{"compound": "orthorhombic LaYO₃", "system": "Lu_{La}, dopant: Lu, 25%", "method": "HISS", "calculated largest energy gap near the Fermi level [eV]": 6.822, "calculated occupied-unoccupied gap [eV]": 6.822}
{"compound": "ordered Ba₀.₂₅Ca₀.₇₅Se", "space_group": "P4/mmm", "method": "rev-vdW-DF2", "remark": "doubtful: it includes the strain energy of another functional's geometry", "formation energy per atom [eV per atom]": -2.0}
{"compound": "Cr1 Na1 Se2(11-20)", "space_group": "R3m", "system": "7.4 Å thin film", "method": "LDA", "magnetization M [μB/atom]": 0.8}
{"compound": "Bi1 Cs1 Na2", "space_group": "R-3m", "system": "neutral Hᵢ, 32-atom simulation cell, with respect to the elemental phases", "method": "GGA-PBEsol", "E_form [eV]": 0.7}
{"compound": "Ag3 Al4 Ga1 Sr2", "space_group": "P-4m2", "system": "Zr_{Sr}, dopant: Zr, 25%", "method": "HSE", "average DOS within approximately ±0.4 eV of the Fermi level [states/eV per atom]": 0.355}
{"compound": "Al1 Rh2 Ta1", "system": "(110) slab, ~10 Å thick", "method": "HISS", "average DOS within approximately ±0.2 eV of the Fermi level [states/eV per atom]": 0.470}
{"compound": "Co2 Si3(0001)", "space_group": "P-3m1", "system": "18.5 Å thin film", "method": "PBEsol+SOC", "remark": "doubtful: it includes the strain energy of another functional's geometry", "surface formation energy [J/m²]": 1.7}
{"compound": "Ca2 Ni1(001)", "space_group": "Cmcm", "system": "11.9 Å thin film", "method": "GGA-PBEsol", "surface formation energy [J/m²]": 0.7}
{"compound": "As1 Ca1 O8 P1 Zr1", "space_group": "Cm", "method": "LDA", "remark": "doubtful", "hole effective mass m_h* harmonically averaged over directions [m0]": 3.008}
{"compound": "ZrTiPd2Cu2In2", "space_group": "P-4m2", "system": "Hf substituting for Zr, 1 in 4", "method": "HSE", "energy of substitution [eV]": 0.2}
{"compound": "Fe1 Mo2 Ta3", "space_group": "P4/mmm", "method": "PET-OMat-S (machine-learned potential)", "formation energy per atom [eV per atom]": -0.2}
{"compound": "Au1 O8 Rb1 S2", "space_group": "P-1", "system": "neutral Cuᵢ, 36-atom simulation cell, with respect to the elemental phases", "method": "r²SCAN", "remark": "doubtful: the cell isn't fully relaxed", "E_form [eV]": 0.4}
{"compound": "Ir4 Mg1 Sc5", "space_group": "P4/mmm", "method": "GGA-PBEsol", "average DOS within approximately ±0.2 eV of the Fermi level [states/eV per atom]": 0.356}
{"compound": "Ca1 O2 Y2", "space_group": "I4/mmm", "method": "GGA-PBEsol", "remark": "without LO-TO splitting", "top zone-centre optical mode [cm^-1]": 517}
{"compound": "Hf3 S4 Se6 Zr2", "system": "free-standing 2D crystal", "method": "HSE", "calculated largest energy gap near the Fermi level [eV]": 1.423, "calculated occupied-unoccupied gap [eV]": 1.423}
{"compound": "In3 Se4", "space_group": "P-43m", "method": "GGA-PBEsol", "Poisson's ratio (Voigt–Reuss–Hill average)": 0.419}
{"compound": "Fe3NiSi4", "space_group": "R3", "system": "neutral Ni vacancy, 32-atom cell", "method": "GGA-PBEsol", "average DOS within approximately ±0.4 eV of the Fermi level [states/eV per atom]": 0.624, "spin polarisation in the vicinity of the Fermi level [%]": -29.05, "total spin moment m_s of the cell [μ_B]": 7.557, "highest spin magnetic moment among all atomic sites [μ_B]": 1.023}
{"compound": "Ga3Al2As2Sb3", "space_group": "I-4m2", "system": "(100) surface, 6.3 Å film", "method": "MACE-MPA-0 (machine-learned potential)", "remark": "doubtful: the cells may differ in a second way, such as a distortion that only some of them made, so their differences needn't come from the stated change", "surface formation energy [J/m²]": 0.5}
{"compound": "Co2 Cu1 Te4", "space_group": "I4₁/amd", "system": "Sb_{Te}, substituted fraction x = 1/16", "method": "vdW-DF-cx", "remark": "doubtful: it includes the strain energy of another functional's geometry", "energy of substitution [eV]": 0.3}
{"compound": "Ir2CoAl", "space_group": "P3m1", "method": "GGA-PBEsol", "formation energy per atom [eV per atom]": -0.2}
{"compound": "Sr4PdZn3", "space_group": "Pmm2", "method": "HSE12s", "average DOS within approximately ±0.4 eV of the Fermi level [states/eV per atom]": 0.606}
{"compound": "Pd1 V8", "space_group": "I4/mmm", "method": "MACE-MPA-0 (machine-learned potential)", "formation energy per atom [eV per atom]": -0.1}
{"compound": "Cl1 Hg1 Tl1", "system": "(100) slab, slab thickness of about 9 Å, indexed in the ordered cell, Cl atoms nearest the surface replaced with I", "method": "HSE", "calculated direct gap E_g,dir [eV]": 1.887}
{"compound": "Y1 Zn1 Zr2(110)", "space_group": "P4mm", "system": "9.3 Å thin film", "method": "GGA-PBEsol", "average DOS within approximately ±0.2 eV of the Fermi level [states/eV per atom]": 1.387}
{"compound": "Ga3 Ni1 Pt4 Y2", "space_group": "C222", "system": "Si_{Ga} (8-fold site), substituted fraction x = 1/9", "method": "r2SCAN+SOC", "average DOS within approximately ±0.4 eV of the Fermi level [states/eV per atom]": 0.532}
{"compound": "Cr3 Ge1", "space_group": "Pm-3n", "system": "Pt_{Ge}, substituted fraction x = 1/8", "method": "GGA-PBEsol", "average DOS within approximately ±0.4 eV of the Fermi level [states/eV per atom]": 0.776}
{"compound": "Co2 Ge2 Pd1(100)", "space_group": "P4/mbm", "system": "6.8 Å thin film", "method": "PBEsol+DMFT", "largest paramagnetic-state d-shell local moment at long times [μ_B]": 1.077, "maximum instantaneous local moment of a d shell [μ_B]": 1.660, "m*/m_band": 2.853}
{"compound": "Ta8Ni", "space_group": "I4/mmm", "method": "BEEF-vdW", "average DOS within approximately ±0.2 eV of the Fermi level [states/eV per atom]": 0.874}
{"compound": "La4GeTe3", "space_group": "Cmmm", "system": "Al substituting for Ge, 1 in 4", "method": "rev-vdW-DF2", "energy of substitution [eV]": 1.6}
{"compound": "ordered In₀.₂Al₀.₈Sb", "space_group": "I-4m2", "method": "WC", "remark": "doubtful: it includes the strain energy of another functional's geometry", "formation energy per atom [eV per atom]": -0.1}
{"compound": "La1 Mg1 Sn1", "space_group": "Fmmm", "method": "GGA-PBEsol", "remark": "doubtful: it relaxed to a cell whose proportions differ from the given one's by over 8%", "cell volume per atom [Å³/atom]": 28}
{"compound": "Hg1 K2 Te2", "space_group": "Ibam", "system": "Bi_{Te}, substituted fraction x = 1/12", "method": "r2SCAN+rVV10", "calculated largest energy gap near the Fermi level [eV]": 0.536, "calculated occupied-unoccupied gap [eV]": 0.536}